First-principles data

According to PET-OMat-S (machine-learned potential), FeB-type TiSi [Pnma] has a volume of 15 Å³ per atom.

At the SevenNet-0 (machine-learned potential) level, monoclinic Zn2PdAg [P2/m] shows a volume of 16 Å³ per atom.

According to MACE-MPA-0 (machine-learned potential), BaSrHfTiO6 [Cm] has a volume of 14 Å³ per atom.

According to DFT-PBE, In4Sb3As [P-43m] has a volume of 35 Å³ per atom.